First-principles data

In4 Nb1 Rh6 Ti1 (I4/mmm) | GGA-PBEsol | enthalpy of formation: -0.48 eV/atom
Hg1 Te3 Zn2 (I-4m2) | HSE | enthalpy of formation: -0.49 eV/atom
Bi1 P3 Sb2 Sc6 (C2/m) | GGA-PBEsol | enthalpy of formation: -1.20 eV/atom
S4 Se2 Sn3, free-standing 2D crystal | DFT-LDA | enthalpy of formation: -0.38 eV/atom
Fe1 Ni1 Pd1 (I4mm) | PET-OMat-S (machine-learned potential) | enthalpy of formation: -0.05 eV/atom
LaY5Sb6 (C2/m) | HSE (remark: doubtful: it includes the strain energy of another functional's geometry) | enthalpy of formation: -1.42 eV/atom
Hf1 O3 Zn1 (R3c) | r²SCAN | enthalpy of formation: -2.96 eV/atom
Si5 Sn2 (C2/m) | r²SCAN-L (remark: doubtful: it includes the strain energy of another functional's geometry) | enthalpy of formation: 0.12 eV/atom
In1 Se2 Y1 (R3m) | DFT-LDA (remark: doubtful: it includes the strain energy of another functional's geometry) | enthalpy of formation: -1.25 eV/atom
Ag2 Ga1 Y8 (C2/m) | SCAN+rVV10 (remark: doubtful: it includes the strain energy of another functional's geometry) | enthalpy of formation: -0.30 eV/atom
Ag1 Lu1 Te2 (P-421m) | SevenNet-0 (machine-learned potential) | enthalpy of formation: -0.89 eV/atom
Al1 Ca1 Ga3 (I4mm) | LDA+SOC (remark: doubtful: it includes the strain energy of another functional's geometry) | enthalpy of formation: -0.36 eV/atom
Br6 Ge1 Sb1 Tl1 (P312) | HSE | enthalpy of formation: -0.74 eV/atom
Fe1 Ni4 Zr1 (F-43m) | GGA-PBEsol | enthalpy of formation: -0.27 eV/atom
As1 B1 Ga2 In3 Sb5 (Pmm2) | BEEF-vdW (remark: doubtful: it includes the strain energy of another functional's geometry) | enthalpy of formation: 0.05 eV/atom
As4 Be1 Si2 Zn1 (C2) | GGA-PBEsol | enthalpy of formation: -0.17 eV/atom
ScNi2Ge3 (I4/mmm) | GGA-PBEsol | enthalpy of formation: -0.56 eV/atom
Ag2 Ru1 V1 (P4/nmm) | rev-vdW-DF2 (remark: doubtful: it includes the strain energy of another functional's geometry) | enthalpy of formation: -0.05 eV/atom
Sc3As2S (Immm) | r²SCAN+rVV10 | enthalpy of formation: -1.86 eV/atom
ZnSnSbBi (R3m) | r²SCAN+SOC (remark: doubtful: it includes the strain energy of another functional's geometry) | enthalpy of formation: 0.02 eV/atom
Ni2 Pd1 Pt1 Si4 (Pm) | GGA-PBEsol | enthalpy of formation: -0.63 eV/atom
Sr6GeO8 (Fm-3m) | r²SCAN+D3(BJ)-ATM | enthalpy of formation: -2.78 eV/atom
Ba1 Cd1 Pb1 Sr1 Te4 (P-1) | OFR2 (remark: doubtful: it includes the strain energy of another functional's geometry) | enthalpy of formation: -1.08 eV/atom
Cu3 Ga3 Hf1 Ti2 (Amm2) | r²SCAN+SOC | enthalpy of formation: -0.36 eV/atom